Relaxed structures from a DFT study of the gas-phase abstraction AlF3 + GeH3 → AlF2 + GeH3F

They can include metastable forms and fragments. Learned potentials proposed many of the starting structures.

The reactants' complex (1 Al, 3 F, 1 Ge and 3 H atoms, doublet), relaxed in ωB97X-D3(BJ):
8
pbc="F F F"
Al 0.953 0.95 -0.58
F 0.455 2.253 0.304
F 2.305 0.13 -0.103
F 0.434 0.794 -2.139
Ge -0.862 -0.856 0.522
H -0.509 -2.179 -0.159
H -2.227 -0.284 0.137
H -0.549 -0.807 2.018
